Calculated properties

Task: estimate the r2SCAN+rVV10 result for InNaBr2 (Fd-3m).
Answer: average electron effective mass 0.52 m₀

Task: estimate the r2SCAN result for Ga2Pt5La (Immm).
Answer: absorptive part ε_2 of the interband dielectric function averaged from 800 to 2500 nm 33

Task: estimate the r2SCAN result for CoNi3Se2S2 (Cmm2).
Answer: number of electrons in occupied 3d states per Ni atom 8.7, centroid of the occupied Ni 3d PDOS (E_F = 0) -2.15 eV, number of electrons in occupied 3d states per Co atom 7.7, centroid of the occupied Co 3d PDOS (E_F = 0) -2.94 eV, number of electrons in occupied 4p states per Se atom 4.5 and centroid of the occupied Se 4p PDOS (E_F = 0) -4.15 eV

Task: estimate the r2SCAN+rVV10 result for Bi2BaNa4 (R-3m).
Answer: mean Bader charge on sodium atoms 0.76 e, mean Bader charge on barium atoms 1.26 e and mean Bader charge on bismuth atoms -2.15 e

Task: estimate the r2SCAN+rVV10 result for C10H16Cl4Se (C2/c).
Answer: number of electrons in occupied 2p states per C atom 3.2, number of electrons in occupied 1s states per H atom 0.7, VBM-referenced center of mass of the occupied H 1s partial DOS -4.48 eV, number of electrons in occupied 4p states per Se atom 3.4, number of electrons in occupied 3p states per Cl atom 5.3 and VBM-referenced center of mass of the occupied Cl 3p partial DOS -1.51 eV

Task: estimate the HSE06 result for Au2Si (C2/m).
Answer: theoretical band-gap energy 0.00 eV

Q: What does GW (G₀W₀@r2SCAN) give for BaBi2O4 (C2/m)?
A: The theoretical E_g (direct) is 4.21 eV, the quasiparticle weight at the valence band maximum is 0.76, the renormalisation factor Z at the conduction-band minimum is 0.81, the bandgap calculated with spin–orbit coupling (SOC) is 4.02 eV and the theoretical direct gap E_g,dir with spin-orbit coupling included is 4.05 eV.

Q: What does r2SCAN give for SnIrZr (P-62m)?
A: The reflectivity (450 nm) is 53 %, the reflectivity (550 nm) is 50 %, the reflectivity (633 nm) is 48 % and the reflectivity (650 nm) is 47 %.

Q: What does r2SCAN give for VBiCaO5 (P-1)?
A: The modulus of elasticity in shear is 27.6 GPa, the Young modulus is 70.2 GPa, the lateral contraction ratio ν is 0.27, the density ρ is 5.35 g/cm3, the bulk modulus is 47.6 GPa and the elastic anisotropy index Aᵁ is 3.7.

Task: estimate the r2SCAN result for HfCo2Ge (Cmcm).
Answer: critical temperature for antiferromagnetic order 625 K, molecular-field ordering temperature 884 K, Weiss temperature θ_W -375 K, magnon bandwidth 578 meV, max. magnon speed 130 km s⁻¹ and min. magnon speed 75 km s⁻¹

Q: What does r2SCAN give for Ga2Ag9Ba3 (Immm)?
A: The enthalpy of formation is -0.18 eV/atom.

Task: estimate the r2SCAN result for Ir6LaGe4 (P-6m2).
Answer: ħω_p 2.54 eV, rms band velocity at the Fermi level 3.43 ×10⁵ m/s, ρ_0λ product 30.7 ×10⁻¹⁶ Ω m², min. plasma freq. 2.27 eV, largest principal value of ω_p 3.02 eV and ρ_0λ along the best axis 24.8 ×10⁻¹⁶ Ω m²

Q: What does r2SCAN shifted to the HSE06 gap give for belovite-type NaSr3GdP3O12F?
A: The n_o(589 nm) is 1.63 and the RI at 589 nm (along c) is 1.62.

Task: estimate the r2SCAN result for Sn2ZnAgBa (I-4m2).
Answer: interband ε_2 at 0.5 eV 28, interband ε_2 at 0.75 eV 15, interband ε_2 at 1 eV 12, interband ε_2 at 1.25 eV 17, interband ε_2 at 1.5 eV 17 and interband ε_2 at 2 eV 17

Task: estimate the r2SCAN result for Mg8Au3Sn2 (Cmmm).
Answer: mean Mg Bader volume 7.5 Å^3, mean Au Bader volume 40.3 Å^3 and mean Sn Bader volume 54.5 Å^3

Task: estimate the r2SCAN result for NaTiVO5 (C2/c).
Answer: conduction-band density-of-states effective mass 1.3 m₀, CB effective density of states at 300 K 3.8e+19 cm⁻³, energy separation between the two lowest conduction bands 0.32 eV, m_h* 2.9 m₀, effective hole mass for density of states calculations 7.4 m₀ and N_v at 300 K 5.1e+20 cm⁻³

Task: estimate the r2SCAN result for Zn2Pd8Hf (C2/m).
Answer: mean Bader charge on hafnium atoms 1.88 e, mean Bader charge on palladium atoms -0.36 e and mean Bader charge on zinc atoms 0.51 e

Task: estimate the r2SCAN result for Al2LiPN4 (I-42m).
Answer: volume 9.8 Å^3/atom

Q: What does r2SCAN give for AgCu7 (I4/mmm)?
A: The volume is 12.2 Å^3/atom.

Q: What does r2SCAN+rVV10 give for CdHgS2 (Pna2_1)?
A: The principal EFG component V_zz at the Cd site is -0.35 ×10²¹ V/m² and the cadmium electric field gradient (EFG) asymmetry parameter is 0.91.

Q: What does r2SCAN give for CaSO3 (P2_1/m)?
A: The mean Ca Bader volume is 12.0 Å^3, the mean S Bader volume is 9.3 Å^3 and the mean O Bader volume is 13.8 Å^3.

Task: estimate the r2SCAN result for Mg3Pd2Ag2 (C2/m).
Answer: interband ε_2 at 3 eV 5.3 and interband ε_2 at 5 eV 3.5

Q: What does r2SCAN give for InNbO4 (Cmcm)?
A: The shortest Nb–O bond length is 1.80 Å and the shortest In–O bond length is 2.12 Å.

Q: What does r2SCAN give for ZrAgZnSn (Pmmm)?
A: The unscreened Drude plasma energy is 4.80 eV, the minimum unscreened plasma energy over polarizations is 4.12 eV, the energy of the lowest-lying plasmon is 13.57 eV, the opaque-surface solar absorptance α_sol is 47 %, the luminous transmittance of a 10 nm thick film is 21 % and the hyperbolic window width is 0.00 eV.